Relaxed structures from a DFT study of Hf on In's site in InP (F-43m)

They can include metastable forms and reference structures, such as a clean host or a free molecule. Learned potentials proposed many of the starting structures, and made any amorphous part.

A periodic cell (HfIn127P128, charge +1), relaxed in HSE06:
256
Lattice="-11.8044 11.8044 11.8044 11.8044 -11.8044 11.8044 11.8044 11.8044 -11.8044" pbc="T T T"
In 11.781 8.837 -8.837
In 8.837 11.781 -8.837
P 7.376 7.376 -7.376
P 13.281 7.381 -7.381
P 10.329 10.329 -7.368
P 7.381 13.281 -7.381
In 5.899 5.899 -5.899
In 11.8 5.902 -5.902
In 8.846 8.847 -5.893
In 5.902 11.801 -5.902
P 7.376 4.425 -4.425
P 13.28 4.429 -4.429
P 4.425 7.376 -4.425
P 10.329 7.377 -4.424
P 7.376 10.329 -4.424
P 4.429 13.28 -4.429
In 11.804 2.953 -2.953
In 17.697 2.957 -2.957
In 14.753 5.904 -2.952
In 2.952 11.804 -2.953
In 5.904 14.753 -2.952
In 2.957 17.698 -2.957
In 5.906 2.948 -2.948
In 2.948 5.906 -2.948
In 8.852 5.9 -2.949
In 5.9 8.852 -2.949
In 11.803 8.852 -2.946
In 8.852 11.803 -2.946
P 1.454 1.454 -1.454
P 7.382 1.476 -1.476
P 13.278 1.476 -1.476
P 19.172 1.475 -1.475
P 4.422 4.423 -1.477
P 10.33 4.427 -1.476
P 16.229 4.427 -1.475
P 1.476 7.383 -1.476
P 7.375 7.375 -1.476
P 13.28 7.377 -1.474
P 4.427 10.33 -1.476
P 10.327 10.328 -1.474
P 1.476 13.278 -1.476
P 7.377 13.28 -1.474
P 4.427 16.229 -1.475
P 1.475 19.173 -1.475
Hf -0.001 -0.001 0.001
In 5.917 0 0
In 11.804 0 0
In 17.691 0 0
In 2.967 2.967 0.023
In 8.858 2.952 0.002
In 14.751 2.952 -0.001
In 0 5.917 0
In 5.902 5.902 0.004
In 11.804 5.902 0
In 2.952 8.858 0.002
In 8.851 8.851 0
In 0 11.804 0
In 5.902 11.804 0
In 2.952 14.751 -0.001
In 0 17.691 0
P 1.455 -1.455 1.455
P 7.382 -1.476 1.476
P 13.278 -1.477 1.477
P 19.172 -1.475 1.475
P -1.456 1.455 1.456
P 4.436 1.475 1.475
P 10.33 1.476 1.477
P 16.226 1.476 1.476
P 1.475 4.436 1.475
P 7.379 4.427 1.476
P 13.279 4.427 1.476
P -1.476 7.383 1.476
P 4.427 7.379 1.476
P 10.328 7.377 1.475
P 1.476 10.33 1.477
P 7.377 10.328 1.475
P -1.477 13.278 1.477
P 4.427 13.279 1.476
P 1.476 16.226 1.476
P -1.476 19.172 1.475
In 5.906 -2.949 2.949
In 17.702 2.948 2.949
In -2.949 5.906 2.949
In 14.756 5.9 2.949
In 11.805 8.852 2.947
In 8.852 11.806 2.947
In 5.9 14.756 2.949
In 2.948 17.702 2.949
In 11.804 -2.953 2.953
In 17.697 -2.958 2.958
In 2.967 0.023 2.967
In 8.858 0.001 2.953
In 14.751 -0.002 2.953
In 0.022 2.967 2.967
In 5.911 2.957 2.958
In 11.804 2.953 2.953
In 2.957 5.911 2.958
In 8.855 5.904 2.952
In 0.001 8.858 2.953
In 5.904 8.855 2.952
In -2.953 11.804 2.953
In 2.952 11.804 2.953
In -0.002 14.751 2.953
In -2.958 17.697 2.958
P 7.376 -4.425 4.425
P 13.28 -4.429 4.429
P 4.422 -1.477 4.423
P 10.33 -1.476 4.427
P 16.229 -1.476 4.428
P 1.475 1.475 4.436
P 7.379 1.475 4.428
P 13.279 1.476 4.427
P -1.478 4.423 4.423
P 4.428 4.428 4.428
P 10.328 4.429 4.429
P 16.232 4.425 4.426
P -4.426 7.376 4.426
P 1.475 7.38 4.428
P 7.379 7.379 4.428
P 13.279 7.377 4.425
P -1.476 10.33 4.427
P 4.429 10.328 4.429
P 10.328 10.328 4.422
P -4.43 13.28 4.43
P 1.476 13.279 4.427
P 7.376 13.28 4.425
P -1.476 16.229 4.428
P 4.425 16.233 4.426
In 5.899 -5.9 5.9
In 11.8 -5.902 5.902
In 14.753 -2.952 5.905
In 2.948 -2.949 5.907
In 8.852 -2.949 5.9
In -0.001 0 5.917
In 5.902 0.003 5.902
In 11.804 0 5.902
In -2.949 2.948 5.907
In 14.756 2.949 5.9
In 2.957 2.957 5.911
In 8.855 2.952 5.905
In -5.9 5.9 5.9
In 0.003 5.902 5.903
In 5.904 5.905 5.905
In 11.808 5.902 5.902
In -2.95 8.852 5.9
In 2.952 8.855 5.904
In 8.856 8.856 5.898
In -5.903 11.801 5.902
In 0 11.804 5.902
In 5.902 11.808 5.902
In -2.953 14.753 5.905
In 2.949 14.756 5.9
P 7.376 -7.376 7.376
P 13.281 -7.382 7.382
P 4.425 -4.425 7.376
P 10.329 -4.425 7.377
P 1.476 -1.476 7.383
P 7.375 -1.476 7.375
P 13.28 -1.475 7.378
P -1.476 1.476 7.383
P 4.427 1.475 7.38
P 10.328 1.474 7.377
P -4.426 4.425 7.376
P 1.475 4.427 7.38
P 7.379 4.428 7.379
P 13.279 4.425 7.377
P -7.377 7.376 7.376
P -1.476 7.375 7.375
P 4.428 7.379 7.379
P 10.327 7.381 7.382
P -4.425 10.329 7.377
P 1.474 10.328 7.377
P 7.381 10.327 7.381
P -7.382 13.281 7.382
P -1.475 13.28 7.378
P 4.424 13.28 7.377
In 11.781 -8.837 8.837
In 8.846 -5.893 8.847
In -5.894 8.847 8.847
In 11.827 8.837 8.837
In -8.838 11.781 8.838
In 8.837 11.827 8.837
In 5.9 -2.949 8.852
In 11.803 -2.947 8.852
In 2.952 0.001 8.858
In 8.851 0 8.852
In 11.805 2.946 8.852
In 0.001 2.952 8.858
In 5.904 2.952 8.855
In -2.95 5.9 8.852
In 2.952 5.904 8.855
In 8.855 5.898 8.856
In 0 8.851 8.852
In 5.898 8.856 8.856
In -2.947 11.803 8.852
In 2.946 11.806 8.852
P 10.329 -7.368 10.329
P 7.376 -4.425 10.329
P 4.427 -1.476 10.33
P 10.327 -1.474 10.328
P 1.476 1.476 10.331
P 7.377 1.474 10.329
P -1.476 4.427 10.33
P 4.429 4.429 10.329
P 10.328 4.421 10.329
P -4.425 7.377 10.329
P 1.474 7.377 10.329
P 7.381 7.381 10.327
P -7.369 10.329 10.329
P -1.474 10.328 10.328
P 4.421 10.328 10.329
P 10.349 10.349 10.349
In 8.837 -8.837 11.781
In 5.902 -5.902 11.801
In 2.952 -2.953 11.804
In 8.852 -2.947 11.803
In 0 0 11.804
In 5.902 0 11.805
In 8.852 2.946 11.806
In -2.953 2.953 11.804
In 2.952 2.953 11.805
In -5.902 5.902 11.801
In 0 5.902 11.805
In 5.902 5.902 11.808
In -8.837 8.837 11.782
In 8.837 8.837 11.828
In -2.947 8.852 11.803
In 2.946 8.852 11.806
P 7.381 -7.381 13.282
P 4.429 -4.429 13.28
P 1.476 -1.477 13.278
P 7.377 -1.475 13.281
P -1.477 1.476 13.278
P 4.427 1.476 13.279
P -4.43 4.429 13.28
P 1.476 4.427 13.279
P 7.376 4.424 13.28
P -7.382 7.381 13.282
P -1.475 7.377 13.28
P 4.424 7.377 13.28
In 5.904 -2.952 14.754
In 2.952 -0.001 14.751
In 5.9 2.949 14.757
In -0.002 2.952 14.751
In -2.952 5.904 14.754
In 2.949 5.9 14.757
P 4.427 -1.475 16.229
P 1.476 1.476 16.226
P -1.476 4.427 16.229
P 4.425 4.425 16.233
In 2.957 -2.958 17.698
In 0 0 17.692
In 2.948 2.948 17.703
In -2.958 2.957 17.698
P 1.475 -1.475 19.173
P -1.476 1.475 19.173

A periodic cell (HfIn127P128, charge +1), relaxed in DD-r2SCAN (10.3% exact exchange):
256
Lattice="-11.784 11.784 11.784 11.784 -11.784 11.784 11.784 11.784 -11.784" pbc="T T T"
In 11.761 8.822 -8.822
In 8.822 11.762 -8.822
P 7.363 7.364 -7.364
P 13.258 7.369 -7.369
P 10.311 10.312 -7.356
P 7.368 13.259 -7.369
In 5.889 5.89 -5.89
In 11.78 5.892 -5.892
In 8.831 8.832 -5.883
In 5.891 11.78 -5.892
P 7.363 4.418 -4.418
P 13.257 4.422 -4.422
P 4.417 7.363 -4.418
P 10.311 7.364 -4.417
P 7.364 10.311 -4.417
P 4.421 13.257 -4.422
In 17.667 2.952 -2.952
In 2.951 17.667 -2.952
In 5.896 2.944 -2.944
In 11.783 2.948 -2.948
In 2.943 5.897 -2.944
In 8.837 5.89 -2.944
In 14.728 5.894 -2.947
In 5.889 8.837 -2.944
In 11.782 8.837 -2.941
In 2.947 11.784 -2.948
In 8.836 11.783 -2.941
In 5.893 14.728 -2.947
P 1.45 1.451 -1.451
P 7.369 1.474 -1.473
P 13.255 1.474 -1.474
P 19.139 1.472 -1.472
P 4.415 4.415 -1.475
P 10.311 4.42 -1.473
P 16.201 4.42 -1.473
P 1.473 7.37 -1.473
P 7.362 7.362 -1.473
P 13.257 7.365 -1.472
P 4.419 10.312 -1.473
P 10.309 10.31 -1.471
P 1.473 13.255 -1.474
P 7.364 13.257 -1.472
P 4.419 16.201 -1.473
P 1.472 19.14 -1.472
Hf -0.001 0 0
In 5.906 0 0
In 11.783 0 0
In 17.66 0 0
In 8.842 2.947 0.001
In 14.725 2.947 -0.001
In 2.961 2.962 0.022
In -0.001 5.907 0
In 5.891 5.892 0.004
In 11.783 5.892 0
In 2.947 8.843 0.001
In 8.835 8.836 0
In -0.001 11.784 0
In 5.891 11.784 0
In 2.947 14.725 -0.001
In -0.001 17.661 0
P 1.45 -1.451 1.451
P 7.369 -1.474 1.474
P 13.255 -1.474 1.474
P 19.139 -1.472 1.472
P -1.452 1.451 1.451
P 4.427 1.472 1.472
P 10.312 1.474 1.474
P 16.197 1.474 1.474
P 1.472 4.428 1.472
P 7.366 4.42 1.473
P 13.255 4.42 1.474
P -1.474 7.37 1.474
P 4.419 7.367 1.473
P 10.31 7.365 1.472
P 1.473 10.313 1.474
P 7.364 10.31 1.472
P -1.475 13.255 1.474
P 4.419 13.256 1.474
P 1.473 16.198 1.474
P -1.473 19.14 1.472
In 5.896 -2.944 2.944
In 11.783 -2.948 2.948
In 8.842 0.001 2.947
In 14.725 -0.001 2.947
In 11.784 2.948 2.948
In 17.671 2.944 2.944
In -2.944 5.897 2.944
In 8.839 5.894 2.947
In 14.73 5.89 2.944
In 0.001 8.843 2.948
In 5.893 8.84 2.947
In 11.785 8.837 2.941
In -2.948 11.784 2.948
In 2.947 11.784 2.948
In 8.836 11.785 2.941
In -0.002 14.725 2.947
In 5.889 14.731 2.944
In 2.943 17.671 2.944
In 17.667 -2.952 2.952
In 2.961 0.022 2.962
In 0.021 2.962 2.962
In 5.9 2.952 2.952
In 2.951 5.901 2.952
In -2.953 17.667 2.952
P 7.363 -4.418 4.418
P 13.257 -4.422 4.422
P 4.415 -1.475 4.415
P 10.311 -1.474 4.42
P 16.201 -1.473 4.42
P 1.472 1.472 4.428
P 7.366 1.473 4.42
P 13.255 1.473 4.42
P -1.476 4.415 4.415
P 4.42 4.42 4.42
P 10.31 4.422 4.422
P 16.204 4.418 4.418
P -4.419 7.363 4.418
P 1.472 7.367 4.42
P 7.365 7.366 4.421
P 13.256 7.364 4.417
P -1.474 10.312 4.42
P 4.421 10.311 4.422
P 10.31 10.31 4.414
P -4.422 13.257 4.422
P 1.473 13.256 4.42
P 7.364 13.257 4.417
P -1.473 16.201 4.42
P 4.417 16.205 4.418
In 5.889 -5.89 5.89
In 11.78 -5.892 5.892
In 2.943 -2.944 5.897
In 8.837 -2.944 5.89
In 14.728 -2.947 5.894
In -0.001 0 5.907
In 5.891 0.003 5.892
In 11.783 0 5.892
In -2.944 2.944 5.897
In 8.839 2.947 5.894
In 14.73 2.944 5.89
In 2.951 2.952 5.901
In -5.89 5.89 5.89
In 0.003 5.892 5.892
In 5.894 5.894 5.894
In 11.787 5.892 5.892
In -2.945 8.837 5.89
In 2.946 8.84 5.894
In 8.84 8.84 5.888
In -5.893 11.781 5.892
In -0.001 11.784 5.892
In 5.891 11.788 5.892
In -2.947 14.728 5.894
In 2.944 14.731 5.89
P 7.363 -7.364 7.364
P 13.258 -7.369 7.369
P 4.417 -4.418 7.364
P 10.311 -4.417 7.364
P 1.473 -1.474 7.37
P 7.362 -1.474 7.362
P 13.257 -1.472 7.365
P -1.474 1.473 7.37
P 4.419 1.473 7.367
P 10.31 1.472 7.365
P -4.419 4.418 7.364
P 1.472 4.42 7.367
P 7.365 4.42 7.366
P 13.256 4.417 7.364
P -7.364 7.364 7.364
P -1.474 7.362 7.362
P 4.42 7.366 7.366
P 10.308 7.369 7.369
P -4.418 10.311 7.364
P 1.471 10.311 7.365
P 7.368 10.309 7.369
P -7.369 13.259 7.369
P -1.473 13.258 7.365
P 4.417 13.257 7.364
In 11.761 -8.822 8.822
In 8.831 -5.884 8.832
In 5.889 -2.944 8.837
In 11.782 -2.941 8.837
In 2.947 0.001 8.843
In 8.836 0 8.836
In 0.001 2.947 8.843
In 5.893 2.947 8.84
In 11.785 2.941 8.837
In -2.945 5.89 8.837
In 2.946 5.894 8.84
In 8.84 5.887 8.84
In -5.884 8.832 8.832
In 0 8.836 8.836
In 5.887 8.84 8.84
In 11.805 8.822 8.822
In -8.823 11.762 8.822
In -2.942 11.783 8.837
In 2.941 11.785 8.837
In 8.822 11.806 8.822
P 10.311 -7.356 10.312
P 7.364 -4.417 10.311
P 4.419 -1.474 10.312
P 10.309 -1.471 10.31
P 1.473 1.474 10.313
P 7.364 1.472 10.311
P -1.474 4.419 10.312
P 4.421 4.422 10.311
P 10.31 4.414 10.311
P -4.418 7.364 10.311
P 1.471 7.364 10.311
P 7.368 7.369 10.309
P -7.357 10.312 10.312
P -1.472 10.31 10.31
P 4.413 10.31 10.311
P 10.332 10.333 10.333
In 8.822 -8.822 11.762
In 5.891 -5.892 11.781
In 2.947 -2.948 11.784
In 8.836 -2.941 11.783
In -0.001 0 11.784
In 5.891 0 11.784
In -2.948 2.948 11.784
In 2.947 2.948 11.784
In 8.836 2.941 11.785
In -5.893 5.892 11.781
In -0.001 5.892 11.784
In 5.891 5.892 11.788
In -8.823 8.822 11.762
In -2.942 8.837 11.783
In 2.941 8.837 11.785
In 8.822 8.822 11.806
P 7.368 -7.369 13.259
P 4.421 -4.422 13.258
P 1.473 -1.474 13.255
P 7.364 -1.472 13.258
P -1.475 1.474 13.255
P 4.419 1.473 13.256
P -4.422 4.422 13.257
P 1.473 4.419 13.256
P 7.364 4.417 13.257
P -7.369 7.369 13.259
P -1.472 7.364 13.258
P 4.417 7.364 13.257
In 5.893 -2.947 14.728
In 2.947 -0.001 14.725
In -0.002 2.947 14.725
In 5.889 2.944 14.731
In -2.947 5.894 14.728
In 2.944 5.89 14.731
P 4.419 -1.473 16.201
P 1.473 1.474 16.198
P -1.473 4.42 16.201
P 4.417 4.418 16.205
In 2.951 -2.952 17.668
In -0.001 0 17.661
In 2.943 2.944 17.671
In -2.953 2.952 17.668
P 1.472 -1.472 19.14
P -1.473 1.472 19.14

A periodic cell (HfIn127P128, charge +1), relaxed in r2SCAN:
256
Lattice="-11.8135 11.8135 11.8135 11.8135 -11.8135 11.8135 11.8135 11.8135 -11.8135" pbc="T T T"
In 11.792 8.846 -8.846
In 8.845 11.792 -8.846
P 7.382 7.382 -7.382
P 13.291 7.388 -7.388
P 10.337 10.338 -7.375
P 7.387 13.292 -7.388
In 5.904 5.904 -5.904
In 11.809 5.907 -5.907
In 8.854 8.854 -5.899
In 5.907 11.81 -5.907
P 7.381 4.429 -4.429
P 13.29 4.433 -4.433
P 4.428 7.382 -4.429
P 10.336 7.383 -4.428
P 7.382 10.337 -4.428
P 4.433 13.29 -4.433
In 5.911 2.951 -2.951
In 11.813 2.955 -2.955
In 17.711 2.959 -2.959
In 2.95 5.911 -2.951
In 8.858 5.905 -2.951
In 14.764 5.909 -2.954
In 5.904 8.859 -2.951
In 2.955 11.813 -2.955
In 5.908 14.765 -2.954
In 2.959 17.712 -2.959
In 11.812 8.859 -2.949
In 8.858 11.812 -2.949
P 1.451 1.451 -1.451
P 7.388 1.477 -1.477
P 13.288 1.478 -1.478
P 19.187 1.476 -1.476
P 4.425 4.426 -1.478
P 10.337 4.431 -1.477
P 16.241 4.431 -1.476
P 1.477 7.389 -1.477
P 7.38 7.38 -1.477
P 13.29 7.383 -1.475
P 4.43 10.338 -1.477
P 10.335 10.336 -1.475
P 1.477 13.288 -1.478
P 7.382 13.291 -1.475
P 4.43 16.242 -1.477
P 1.475 19.188 -1.476
Hf -0.001 0 0
In 5.921 0 0
In 11.813 0 0
In 17.705 0 0
In 2.967 2.968 0.021
In 8.864 2.955 0.001
In 14.762 2.955 -0.001
In -0.001 5.922 0
In 5.906 5.906 0.004
In 11.813 5.907 0
In 2.954 8.865 0.001
In 8.857 8.858 0
In -0.001 11.814 0
In 5.906 11.813 0
In 2.954 14.762 -0.001
In -0.001 17.705 0
P 1.451 -1.451 1.451
P 7.388 -1.477 1.477
P 13.288 -1.478 1.478
P 19.187 -1.476 1.476
P -1.452 1.451 1.451
P 4.438 1.476 1.476
P 10.338 1.478 1.478
P 16.238 1.477 1.477
P 1.475 4.439 1.476
P 7.385 4.431 1.477
P 13.288 4.431 1.477
P -1.478 7.389 1.477
P 4.43 7.385 1.477
P 10.336 7.383 1.476
P 1.477 10.339 1.478
P 7.382 10.336 1.476
P -1.478 13.288 1.478
P 4.43 13.289 1.477
P 1.477 16.238 1.477
P -1.477 19.188 1.476
In 11.814 8.859 2.949
In 8.858 11.815 2.949
In 5.911 -2.951 2.951
In 11.813 -2.956 2.956
In 17.711 -2.959 2.959
In 2.967 0.021 2.968
In 8.864 0.001 2.955
In 14.762 -0.001 2.955
In 0.021 2.968 2.968
In 5.914 2.959 2.959
In 11.813 2.955 2.956
In 17.715 2.951 2.951
In -2.951 5.911 2.951
In 2.959 5.915 2.959
In 8.861 5.909 2.955
In 14.767 5.905 2.952
In 0.001 8.865 2.955
In 5.908 8.862 2.955
In -2.956 11.813 2.956
In 2.955 11.814 2.956
In -0.002 14.762 2.955
In 5.904 14.768 2.952
In -2.96 17.712 2.959
In 2.95 17.716 2.951
P 7.381 -4.429 4.429
P 13.29 -4.433 4.433
P 4.425 -1.479 4.426
P 10.337 -1.477 4.431
P 16.241 -1.477 4.431
P 1.475 1.476 4.439
P 7.385 1.477 4.431
P 13.288 1.477 4.431
P -1.479 4.426 4.426
P 4.431 4.431 4.431
P 10.336 4.433 4.433
P 16.245 4.429 4.429
P -4.43 7.382 4.429
P 1.476 7.385 4.431
P 7.384 7.385 4.432
P 13.289 7.383 4.428
P -1.478 10.338 4.431
P 4.432 10.337 4.433
P 10.336 10.336 4.425
P -4.434 13.291 4.433
P 1.477 13.289 4.431
P 7.382 13.29 4.428
P -1.477 16.242 4.431
P 4.428 16.245 4.429
In 5.904 -5.904 5.904
In 11.809 -5.907 5.907
In 2.95 -2.951 5.911
In 8.859 -2.952 5.905
In 14.765 -2.954 5.909
In -0.001 0 5.922
In 5.906 0.004 5.906
In 11.813 0 5.907
In -2.951 2.951 5.911
In 2.959 2.959 5.915
In 8.861 2.954 5.909
In 14.767 2.952 5.905
In -5.905 5.904 5.905
In 0.003 5.906 5.906
In 5.908 5.909 5.909
In 11.817 5.907 5.907
In -2.952 8.859 5.905
In 2.954 8.862 5.909
In 8.862 8.863 5.902
In -5.908 11.81 5.907
In -0.001 11.814 5.907
In 5.907 11.817 5.907
In -2.955 14.765 5.909
In 2.951 14.768 5.905
P 7.382 -7.382 7.382
P 13.291 -7.388 7.388
P 4.428 -4.429 7.382
P 10.336 -4.428 7.383
P 1.477 -1.477 7.389
P 7.38 -1.477 7.38
P 13.29 -1.476 7.383
P -1.478 1.477 7.389
P 4.43 1.476 7.385
P 10.336 1.476 7.383
P -4.43 4.429 7.382
P 1.476 4.431 7.385
P 7.384 4.432 7.385
P 13.289 4.428 7.383
P -7.383 7.382 7.382
P -1.478 7.38 7.38
P 4.431 7.385 7.385
P 10.334 7.388 7.388
P -4.429 10.337 7.383
P 1.475 10.336 7.383
P 7.387 10.335 7.388
P -7.388 13.292 7.388
P -1.476 13.291 7.383
P 4.428 13.29 7.383
In 11.792 -8.846 8.846
In 11.834 8.846 8.846
In -8.846 11.792 8.846
In 8.845 11.835 8.846
In 8.854 -5.899 8.854
In 5.904 -2.952 8.859
In 11.812 -2.949 8.859
In 2.954 0.001 8.865
In 8.857 0 8.858
In 11.814 2.949 8.859
In 0.001 2.955 8.865
In 5.908 2.954 8.862
In -2.952 5.905 8.859
In 2.954 5.909 8.862
In 8.862 5.902 8.863
In -5.899 8.854 8.854
In 0 8.858 8.858
In 5.902 8.863 8.863
In -2.949 11.812 8.859
In 2.948 11.815 8.859
P 10.337 -7.375 10.338
P 7.382 -4.428 10.337
P 4.43 -1.477 10.338
P 10.335 -1.475 10.336
P 1.477 1.478 10.339
P 7.382 1.476 10.336
P -1.478 4.431 10.338
P 4.433 4.433 10.337
P 10.336 4.425 10.336
P -4.429 7.383 10.337
P 1.475 7.383 10.336
P 7.387 7.388 10.335
P -7.375 10.338 10.338
P -1.475 10.336 10.336
P 4.424 10.336 10.336
P 10.362 10.362 10.362
In 8.845 -8.846 11.792
In 5.907 -5.907 11.81
In 2.955 -2.955 11.813
In 8.858 -2.949 11.812
In -0.001 0 11.814
In 5.906 0 11.814
In 8.858 2.949 11.815
In -2.956 2.955 11.813
In 2.955 2.955 11.814
In -5.908 5.907 11.81
In -0.001 5.907 11.814
In 5.907 5.907 11.817
In -8.846 8.846 11.792
In 8.845 8.846 11.835
In -2.949 8.859 11.812
In 2.948 8.859 11.815
P 7.387 -7.388 13.292
P 4.433 -4.433 13.291
P 1.477 -1.478 13.288
P 7.382 -1.476 13.291
P -1.478 1.478 13.288
P 4.43 1.477 13.289
P -4.434 4.433 13.291
P 1.477 4.431 13.289
P 7.382 4.428 13.29
P -7.388 7.388 13.292
P -1.476 7.383 13.291
P 4.428 7.383 13.29
In 5.908 -2.954 14.765
In 2.954 -0.001 14.762
In -0.002 2.955 14.762
In 5.904 2.952 14.768
In -2.955 5.909 14.765
In 2.951 5.905 14.768
P 4.43 -1.477 16.242
P 1.477 1.477 16.238
P -1.477 4.431 16.242
P 4.428 4.429 16.245
In 2.959 -2.959 17.712
In -0.001 0 17.706
In -2.96 2.959 17.712
In 2.95 2.951 17.716
P 1.475 -1.476 19.188
P -1.477 1.476 19.188
